Simulation summary

r2SCAN+D3(BJ) predicts that VS2 (P-6m2) (on the lattice of MoS2) has an average distance from each atom to its closest neighbor of 2.354 Å and an average nearest-neighbor distance at the 6-coordinate V site of 2.354 Å.